We ran r²SCAN on the β-W-type Nb$_{3}$In(1 0 0) surface and found that its specific surface energy is 1.98 J m-2.
We ran r²SCAN on the Sc$_{2}$Hf$_{2}$Fe$_{5}$Co$_{3}$(10$\bar{1}$3) surface (P$\bar{6}$m2) and found that its specific surface energy is 2.32 J m-2.
We ran r²SCAN on the Ti$_{2}$ON$_{2}$(1 0 0) surface (C2/m) and found that its specific surface energy is 1.07 J m-2.
When the Mn$_{3}$SnB(1 0 0) surface (Pm$\bar{3}$m) is calculated with r²SCAN, the specific surface energy is 1.28 J m-2.
When the PdS$_{2}$O$_{7}$(1 1 0) surface (I4/m) is calculated with r²SCAN+rVV10, the specific surface energy is 0.40 J m-2.
When the Mn$_{4}$Co$_{4}$Ni(0001) surface (P$\bar{3}$m1) is calculated with r²SCAN, the specific surface energy is 1.90 J m-2.
When the VRu$_{3}$(1 1 0) surface (Pm$\bar{3}$m) is calculated with r²SCAN, the specific surface energy is 2.73 J m-2.
When the Ca$_{2}$MnNbO$_{6}$(1 1 0) surface (P1) is calculated with r²SCAN, the specific surface energy is 1.19 J m-2.
When the Nd(CO$_{3}$)$_{2}$(1 0 $\bar{1}$) surface (C2/c) is calculated with r²SCAN, the specific surface energy is 0.38 J m-2.
When the CuZnGaSe$_{2}$S(0 0 1) surface (C222) is calculated with r²SCAN, the specific surface energy is 0.48 J m-2.
When the (20-25) surface of Ru2B3 (P63/mmc) is calculated with r²SCAN, the specific surface energy is 2.92 J m-2.
When the TaSiN$_{2}$H(11$\bar{2}$0) surface (P3m1) is calculated with r²SCAN+rVV10, the specific surface energy is 2.67 J m-2.
We ran r²SCAN+rVV10 on the (103) surface of S (Pnnm) and found that its specific surface energy is 0.15 J m-2.
We ran r²SCAN on the Mn$_{4}$Ir$_{3}$Ge(1 1 1) surface (Pmmm) and found that its specific surface energy is 1.90 J m-2.
When the (0001) surface of InGaSe2 (R3m) is calculated with r²SCAN+rVV10, the specific surface energy is 0.13 J m-2.
We ran r²SCAN on the CoPd$_{5}$Si$_{2}$(1 1 0) surface (P2$_{1}$/m) and found that its specific surface energy is 1.53 J m-2.
When the GeS$_{2}$(10$\bar{1}$1) surface (P3$_{1}$21) is calculated with r²SCAN, the specific surface energy is 0.29 J m-2.
We ran r²SCAN+rVV10 on the ordered Mg$_{0.5}$Hg$_{0.25}$Cd$_{0.25}$Te(1 0 2) surface (I$\bar{4}$) and found that its specific surface energy is 0.39 J m-2.
When the Y$_{6}$Fe$_{3}$Ni(0 1 0) surface (Amm2) is calculated with r²SCAN, the specific surface energy is 1.19 J m-2.
When the (021) surface of Li3La2V4O12 (Cmmm) is calculated with r²SCAN, the specific surface energy is 1.00 J m-2.
We ran r²SCAN on the MoFe$_{2}$Ga$_{4}$(1 1 0) surface (I4/mmm) and found that its specific surface energy is 1.50 J m-2.
We ran r²SCAN on the (11-20) surface of AcAg3Sc2O6 (P63/mcm) and found that its specific surface energy is 0.63 J m-2.
We ran PBEsol on the MAX-phase Cr$_{2}$GeC(10$\bar{1}$2) surface and found that its specific surface energy is 1.87 J m-2.
We ran r²SCAN on the KPF$_{6}$(12$\bar{3}$2) surface (R$\bar{3}$) and found that its specific surface energy is 0.21 J m-2.
When the La$_{3}$Ru$_{2}$In$_{3}$(1 0 0) surface (C2/m) is calculated with r²SCAN, the specific surface energy is 0.74 J m-2.
We ran r²SCAN on the Sr$_{4}$Be$_{3}$Si$_{20}$(1 1 0) surface (Pm$\bar{3}$n) and found that its specific surface energy is 1.04 J m-2.
When the ZrRh$_{4}$Ir(1 1 1) surface (F$\bar{4}$3m) is calculated with r²SCAN (remark: perhaps lowered by a distortion), the specific surface energy is 1.72 J m-2.
We ran r²SCAN+rVV10 on the (201) surface of NaTlBr4 (P212121) (remark: perhaps lowered by a distortion) and found that its specific surface energy is 0.19 J m-2.
We ran r²SCAN+D4 on the (120) surface of As2Te3 (P21/c) and found that its specific surface energy is 0.30 J m-2.
When the (01-12) surface of Li2NbO3 (R-3c) is calculated with r²SCAN, the specific surface energy is 1.11 J m-2.
When the (110) surface of Hf3TaGaSi (C2) is calculated with r²SCAN, the specific surface energy is 2.28 J m-2.
We ran r²SCAN+rVV10 on the PH$_{4}$Br(1 1 2) surface (P4/nmm) and found that its specific surface energy is 0.39 J m-2.